Simulation summary

monoclinic HfO2 [P21/c], pair made of substitutional Ca on the Hf site and substitutional Ta on the Hf site, charge -1, atom: Ca with 7 O at 2.20 to 2.40 Å, part of the defect / r²SCAN / ground-state partial charge on calcium from Bader analysis 1.57 e
one Ca atom on free-standing monolayer 1H-WSe2 with a vacancy of one W and three of its Se neighbours (cut from the upper face), where it lands from below / r²SCAN+rVV10 / Ca Bader charge 1.46 e / Hirshfeld-partitioned spin magnetization on Ca 0.00 μ_B / total magnetisation 0.0 μ_B / closest Ca–Se distance 2.79 Å / closest Ca–W distance 3.11 Å
Nb [Im-3m], Ca diffusion by exchange with a vacancy, Nb-site substitutional–vacancy pair, vacancy also on the Nb site / r²SCAN / QTAIM charge of Ca in the ground-state configuration 1.13 e / μ(Ca) in the lowest-energy state 0 μ_B / relaxation volume in the lowest-energy state 1.1 Å^3 / closest Ca-Nb contact in the lowest-energy structure 2.94 Å
AlOs [Pm-3m], substitutional Ca on the Al site / r²SCAN / net Bader charge of calcium 1.13 e / local magnetic moment on Ca 0 μ_B / trace of the relaxation volume tensor 10.1 Å^3 / nearest Ca–Os separation 2.72 Å / nearest Ca–Al separation 2.99 Å
wurtzite AlN [P63mc], Ca on Al's site next to Sc on Al's site, charge -1, atom: Ca with 4 N at 2.20 to 2.24 Å, part of the defect / r²SCAN / ground-state partial charge on calcium from Bader analysis 1.39 e